Calculated properties

According to PBEsol, vacancy-compensated antipolar Pbca-ZrO2 (3.12 cation% Gd, 3.12 cation% Ga, 1.56% of O sites vacant) (stress-free, one quasi-random Zr30GdGaO63 cell) (remark: not checked against measurements) has a relative energy with respect to the ferroelectric Pca2_1 phase of -9.8 meV per formula unit.
According to PBEsol, centrosymmetric orthorhombic (Pbcn) HfO2 with Ca dopants on 3.12% of the metal sites and dopant-compensating vacancies on 1.56% of the O sites (stress-free, one quasi-random Hf31CaO63 cell) (remark: not checked against measurements) has a relative energy with respect to the ferroelectric Pca2_1 phase of 81.2 meV per formula unit.
According to PBEsol, co-substituted antipolar Pbca-HfO2 with Al at a cation fraction of 12.5% and F at an anion fraction of 6.25% (stress-free, one quasi-random Hf28Al4O60F4 cell) (remark: not checked against measurements; a more distorted form of the stress-free polar phase is lower) has a relative energy with respect to the ferroelectric Pca2_1 phase of -2.0 meV per formula unit.
According to HSE06 on r2SCAN+rVV10 geometries, antipolar orthorhombic (Pbca) Hf0.5Zr0.5O2 with Ga on 6.25% of the cation sites and F on 3.12% of the anion sites (stress-free, one quasi-random Hf15Zr15Ga2O62F2 cell) (remark: not checked against measurements) has a relative energy with respect to the ferroelectric Pca2_1 phase of 6.8 meV per formula unit.
According to PBEsol, co-substituted antipolar Pbca-Hf0.5Zr0.5O2 with Ga at a cation fraction of 3.12% and F at an anion fraction of 1.56% (stress-free, one quasi-random Zr16Hf15GaO63F cell) (remark: not checked against measurements) has a relative energy with respect to the ferroelectric Pca2_1 phase of -9.9 meV per formula unit.
According to LDA, gadolinium–silicon co-doped tetragonal HfO2 (P42/nmc), on 6.25% and 3.12% of cation sites respectively, with 1.56% of O sites vacant as compensation (stress-free, one quasi-random Hf29Gd2SiO63 cell) (remark: the same calculation in r2SCAN+rVV10 missed its lab check; the tetragonal cell is distorted, and is tetragonal only on average) has a relative energy with respect to the ferroelectric Pca2_1 phase of -13.2 meV per formula unit.
At the r2SCAN+rVV10 level, non-polar orthorhombic (Pbcn) HfO2 with Si on 6.25% of the cation sites, with the dopants filling adjacent cation planes in turn, normal to the polar phase's b axis (stress-free, Hf30Si2O64 cell) (remark: not checked against measurements) shows a relative energy with respect to the ferroelectric Pca2_1 phase of 33.3 meV per formula unit.
At the LDA level, non-polar orthorhombic (Pbcn) HfO2 with Zr on 25% of the cation sites, with the dopants filling adjacent cation planes in turn, normal to the polar phase's b axis (stress-free, Hf24Zr8O64 cell) (remark: not checked against measurements) shows a relative energy with respect to the ferroelectric Pca2_1 phase of 133.6 meV per formula unit.
According to LDA, antipolar orthorhombic (Pbca) Hf0.5Zr0.5O2 with Dy on 6.25% of the cation sites and compensating vacancies on 1.56% of the O sites (stress-free, one quasi-random Hf15Zr15Dy2O63 cell) (remark: not checked against measurements) has a relative energy with respect to the ferroelectric Pca2_1 phase of -11.9 meV per formula unit.
According to r2SCAN+rVV10, monoclinic (P21/c) Hf0.5Zr0.5O2 with Ge on 3.12% of the cation sites (stress-free, one quasi-random Zr16Hf15GeO64 cell) (remark: not checked against measurements) has a relative energy with respect to the ferroelectric Pca2_1 phase of -35.4 meV per formula unit.
According to HSE06 on r2SCAN+rVV10 geometries, monoclinic (P21/c) ZrO2 with Ga on 12.5% of the cation sites and Ta on 12.5% of the cation sites (stress-free, one quasi-random Zr24Ga4Ta4O64 cell) (remark: not checked against measurements) has a relative energy with respect to the ferroelectric Pca2_1 phase of -59.3 meV per formula unit.
At the r²SCAN level, Gd-doped m-Hf0.5Zr0.5O2 (P21/c), 12.5 cat% Gd, with 3.12% compensating O vacancies (stress-free, one quasi-random Hf14Zr14Gd4O62 cell) (remark: not checked against measurements) shows a relative energy with respect to the ferroelectric Pca2_1 phase of -26.4 meV per formula unit.
At the HSE06 on r2SCAN+rVV10 geometries level, antipolar orthorhombic (Pbca) Hf0.5Zr0.5O2 with Be on 9.38% of the cation sites and compensating vacancies on 4.69% of the O sites (stress-free, one quasi-random Zr15Hf14Be3O61 cell) (remark: not checked against measurements) shows a relative energy with respect to the ferroelectric Pca2_1 phase of -23.5 meV per formula unit.
According to HSE06 on r2SCAN+rVV10 geometries, vacancy-compensated antipolar Pbca-Hf0.5Zr0.5O2 (12.5 cation% Al, 6.25 cation% Ti, 3.12% of O sites vacant) (stress-free, one quasi-random Hf13Zr13Al4Ti2O62 cell) (remark: not checked against measurements; a more distorted form of the stress-free polar phase is lower) has a relative energy with respect to the ferroelectric Pca2_1 phase of 23.9 meV per formula unit.
At the r2SCAN+rVV10 level, monoclinic (P21/c) HfO2 with Zr on 50% of the cation sites (stress-free, one quasi-random Hf16Zr16O64 cell) (remark: not checked against measurements) shows a relative energy with respect to the ferroelectric Pca2_1 phase of -38.9 meV per formula unit.
According to r2SCAN+rVV10, La/Mo co-doped tetragonal HfO2 (P42/nmc) with 12.5% La and 6.25% Mo on the cation sites (stress-free, one quasi-random Hf26La4Mo2O64 cell) (remark: this method missed its lab check; the tetragonal cell is distorted, and is tetragonal only on average) has a relative energy with respect to the ferroelectric Pca2_1 phase of -17.1 meV per formula unit.
According to r²SCAN, the tetragonal P42/nmc phase of ZrO2 with Al on 6.25% of the cation sublattice, 1.56% of O sites vacant for charge compensation and a further 3.12% vacant without compensation (stress-free, one quasi-random Zr30Al2O61 cell) (remark: the same calculation in r2SCAN+rVV10 missed its lab check) has a relative energy with respect to the ferroelectric Pca2_1 phase of 15.1 meV per formula unit.
According to r2SCAN+rVV10, Sn-doped antipolar orthorhombic Pbca ZrO2 with 3.12% of the cation sites occupied by Sn (stress-free, one quasi-random Zr31SnO64 cell) (remark: not checked against measurements) has a relative energy with respect to the ferroelectric Pca2_1 phase of -13.2 meV per formula unit.
At the r2SCAN+rVV10 level, monoclinic (P21/c) ZrO2 with Be on 3.12% of the cation sites and compensating vacancies on 1.56% of the O sites (stress-free, one quasi-random Zr31BeO63 cell) (remark: not checked against measurements) shows a relative energy with respect to the ferroelectric Pca2_1 phase of -42.1 meV per formula unit.
According to r²SCAN, monoclinic P21/c Hf0.25Zr0.75O2 with uncompensated V_O on 3.12% of the O sites (stress-free, one quasi-random Zr24Hf8O62 cell) (remark: not checked against measurements) has a relative energy with respect to the ferroelectric Pca2_1 phase of -45.5 meV per formula unit.